[r2SCAN+rVV10] magnesium- and silicon-codoped wurtzite Al₀.₆₇Sc₀.₃₃N, with 2.08% and 2.08% of cation sites occupied, respectively, zero pressure, one Al₃₀Sc₁₆SiMgN₄₈ SQS: effective coordination number of silicon = 4.0, mean bond distance of Si to its bonded neighbours = 1.792 Å, effective coordination number of nitrogen = 3.8, mean bond distance of N to its bonded neighbours = 1.943 Å
[r2SCAN+rVV10] NaCl-type Al₀.₆₇Sc₀.₃₃N with 2.08% Zn and 2.08% Si substitution on the cation sublattice, zero pressure, one Al₃₀Sc₁₆SiZnN₄₈ SQS: effective coordination number of silicon = 6.0, mean bond distance of Si to its bonded neighbours = 1.970 Å, effective coordination number of nitrogen = 5.7, mean bond distance of N to its bonded neighbours = 2.092 Å